Simulation summary

## Ru2Al3 in I4/mmm, no. 139
WC results
electronic DOS in a window of about ±0.4 eV centered on the Fermi energy: 0.319 states/eV per atom

## Bi2TeSe in P3m1, S substituting for Te (site 3 of 3), 1 in 9
PBEsol+D3(BJ) results
theoretical energy gap between occupied and unoccupied states: 0.125 eV

## Ag4Te3 in R-3m, (10-11) surface, 7.2 Å film
PET-MAD-S 1.6 (machine-learned potential) results
γ_surf: 0.21 J/m^2

## lonsdaleite (C) in P63/mmc, P substituting for C, 1 in 48
r2SCAN results
remark: doubtful: it includes the strain energy of another functional's geometry
energy of substitution: 6.36 eV

## ordered W0.5Mo0.5 in Pmm2, no. 25, vanadium at the tungsten position (site 3 of 4), site fraction 1/16
rev-vdW-DF2 results
electronic DOS in a window of about ±0.4 eV centered on the Fermi energy: 0.534 states/eV per atom

## ordered In0.5Ga0.5S, neutral V_{Ga} center in a sheet, 36 atoms/cell
HSE06 results
theoretical largest Eg near the Fermi energy: 1.910 eV
theoretical energy gap between occupied and unoccupied states: 0.173 eV
maximum atom-resolved spin moment: 0.069 Bohr magnetons

## BaSnF4 in P4/nmm, no. 129, free-standing 2D crystal, 1L
PBE+D3(BJ) results
heat of formation: -3.13 eV per atom

## Hf5C2N3 in C2/m, S substituting for C, 1 in 6
PBEsol results
energy of substitution: 0.18 eV